BEEF-vdW run on yttrium molybdenum selenide (Y₅Mo₂Se₁₂) [C2/m] finished: density of states within about 0.4 eV of the Fermi level = 0.375 states/eV per atom